1. lithium scandium sulfide (LiSc3S4) (R-3m): r2SCAN+rVV10 contrast of the reflectance between polarisations at 633 nm 46 points
2. Ca3YCoHf5Ti5SnO28 (P1): r2SCAN+rVV10 volume 11 Å³ per atom
3. bismuth copper telluride (BiCuTe2) (P3m1): DFT-HSE06 net moment 0.0 μB per atom
4. cesium zinc tin antimonide (Cs4Zn7Sn6Sb10) (R3c), temperature: 300: DFT-r2SCAN lattice thermal conductivity in its best direction at 300 K by the Boltzmann equation in r2SCAN 1.24 W/(m K), mean lattice thermal conductivity with one isotope of each element at 300 K by the Boltzmann equation in r2SCAN 1.22 W/(m K), share of the heat-carrying phonons' scattering that is by four-phonon collisions at 300 K by the Boltzmann equation in r2SCAN 11.0 %, free path beyond which half of the heat is carried at 300 K by the Boltzmann equation in r2SCAN 57.0 nm, lattice thermal conductivity along a at 300 K by the Boltzmann equation in r2SCAN 1.20 W/(m K), lattice thermal conductivity along b at 300 K by the Boltzmann equation in r2SCAN 1.20 W/(m K)
5. ZnIn2GeN4 (Pmn21), temperature: 300, grain: 20: Boltzmann equation in PET-MAD, on a structure that the potential relaxed and DFT didn't mean lattice thermal conductivity in grains of 20 nm at 300 K by the Boltzmann equation in a learned potential 5.09 W/(m K)
6. intermetallic TiTa4W4Sn (R3m): DFT-r2SCAN density 15.77 g/cm³, energy above competing phases 83 meV/atom, cohesive energy 7.24 eV/atom, states at Fermi level 0.75 per eV per atom
7. BaTi2Ge2Te3 (Cmcm): DFT-r2SCAN energy of formation -1.0 eV per atom
8. AgInSeS (I2_12_12_1): GLLB-SC calculated excess of the least direct gap over the band gap in GLLB-SC 0.00 eV
9. NaSc3S4 (R-3m), (01-18) surface: r2SCAN+rVV10 surface energy 0.7 J/m²
10. Tb2OBr3 (C2/m): r2SCAN+rVV10 volume 25 Å³ per atom
11. strontium lanthanum gold telluride (SrLaAuTe3) (Pnma): DFT-r2SCAN density 6.77 g/cm³, energy above competing phases 24 meV/atom, cohesive energy 4.13 eV/atom
12. magnesium mercury cadmium sulfide (MgHgCd2S4) (I-42m), (101) slab: r2SCAN+rVV10 surface energy 0.7 J/m²
13. Zr6AsS4 (C2/m), wavelength: 633, thickness: 10: DFT-r2SCAN mean absorption of a small sphere in water from 400 to 700 nm 18.1 μm² per μm³, mean absorption of a small sphere in water from 700 to 1350 nm 5.5 μm² per μm³, mean ε2 of the transitions between bands from 800 to 2500 nm 37.0
14. monoclinic CuO (C2/c): r2SCAN+U largest atomic moment 0.64 μB, magnetisation 0.00 T [measured: ordered moment 0.65 μB (for Cu)]
15. TiSiSe (P4/nmm): r2SCAN+rVV10 energy of formation -1.0 eV per atom
16. bismuth copper sulfide (BiCuS2) (Pnma): AMSET without the carriers' screening of phonons (r2SCAN's bands fitted to HSE06's, with spin-orbit coupling) share of polar phonons in the pure crystal's scattering of electrons at 600 K 90 %, ratio of the best axis's peak power factor with electrons at 600 K by AMSET to the worst axis's at that doping 17.0, peak power factor with electrons at 600 K by AMSET along the best axis 59.9 μW/(cm K²), conductivity with 10¹⁹ electrons per cm³ at 600 K by AMSET 15 S/cm, mobility with 10¹⁹ electrons per cm³ at 600 K by AMSET 9 cm²/(V s)
17. AgCdGaTe3 (Cm): DFT-HSE06 calculated band gap 0.8 eV
18. LiGaTi2O6 (Cm): DFT-r2SCAN volume 10 Å³ per atom
19. mercury indium telluride (HgIn2Te2) (P2_1/m), (012) slab: r2SCAN+rVV10 surface energy 0.4 J/m²
20. ordered Ga0.75Al0.25Sb (P-43m): DFT-HSE06 calculated band gap 1.1 eV
21. lithium copper silicide (Li2CuSi2) (I4_1/amd): DFT-PBEsol volume 14 Å³ per atom
22. Ca6CSb2O (Fm-3m), (100) slab: DFT-r2SCAN (remark: may be polar) surface energy 0.9 J/m²
23. BaSrPH (P2_1/c), (110) slab: r2SCAN+rVV10 surface energy 0.7 J/m²
24. scandium molybdenum boride (ScMo3B8) (P6/mmm): DFT-r2SCAN density 6.52 g/cm³, energy above competing phases 91 meV/atom, cohesive energy 6.39 eV/atom, states at Fermi level 0.31 per eV per atom
25. YbNiSi2 (Cmcm), (100) surface, no spin: DFT-r2SCAN work function 4.0 eV
26. titanium nitride (TiN) (P6_3/mmc), non-spin-polarized: DFT-r2SCAN density 5.35 g/cm³, cohesive energy 6.60 eV/atom, states at Fermi level 0.375 per eV per atom [measured: TiN (Fm-3m): density 5.43 g/cm³ (theoretical density); TiN (cubic, Fm-3m): cohesive energy 6.63 eV per atom (atomization energy from thermochemical data at 298 K)]
27. intermetallic Cs3Pt3In5 (P-6m2): DFT-r2SCAN width of the clear window above the lowest plasmon 0.00 eV, width of the hyperbolic range of photon energy 0.11 eV, chroma C* 1, lightness L* 71, redness a* 0.00, yellowness b* 1
28. NaBaTiNbO6 (R3m): r2SCAN+rVV10 energy of formation -3.1 eV per atom
29. lanthanum ruthenium nitride (La3RuN5) (P4/ncc): r2SCAN+rVV10 calculated band gap 0.0 eV
30. AcZrNbO6 (P2/m): PBE0 static permittivity 24
31. BaCo(SO4)2 (R-3): r2SCAN+U (remark: the magnetic order is undecided) largest atomic moment 2.66 μB, magnetisation 0.22 T, lead of parallel spins over the best other order 0.0 meV per magnetic atom
32. zirconium titanium tantalum nitride (Zr3TiTa16N24) (C2/m), (023) slab: DFT-r2SCAN surface energy 2.2 J/m²